Simulation summary

| Formula | Functional | Remark | ΔE_r (each adsorbed species calculated separately) [eV] |
|---|---|---|---|
| surface reaction SiH₂N(CH₃)₂(a) → SiHN(CH₃)₂(a) + H(a) on the Si termination of TiSi(210) (unit cell axes b < c < a) | r²SCAN+rVV10//rev-vdW-DF2 | not checked against measurements | 0.16 |
| cleavage of C₂H₅* into CH₃* and CH₂* on MnP-type RhSi(011) terminated by Si (axis convention b < a < c) | RPBE//rev-vdW-DF2 | not checked against measurements | 0.40 |